DFT results

Formula; System; Functional; Mean Bader charge of Al [e]; Mean Bader charge of Zn [e]; Mean Bader charge of W [e]; Mean Bader charge of N [e]
zinc blende AlN with Zn on 6.25% of the cation sites and W on 2.08% of the cation sites; stress-free, one quasi-random Al44Zn3WN48 cell; r²SCAN+rVV10; 2.49; 1.07; 2.49; -2.40